First-principles data

PBEsol ΔSCF on r2SCAN+rVV10 geometries run on clean Co(0001) surface, surface Co atom (bonded to 9 Co, and to O of the adsorbate; 0.2 Å above the adsorbate-free surface's top heavy atom; one of 2 alike) beside intact adsorbed O3, coverage 1.19 per nm² (remark: its calibration, in a metal, may not carry over; at best metastable, as a reacted form is lower; about the mean of a spin-split line) finished: Co 2p3/2 core-level binding energy relative to EF (calibrated against one experimental peak) = 778.41 eV